Simulation summary

Within HSE06, Hf2SnSb3 [P-4m2] (+2.25% biaxial strain in the (100) plane) (remark: without LO-TO splitting) is found to have an ω_max(Γ) of 196 1/cm.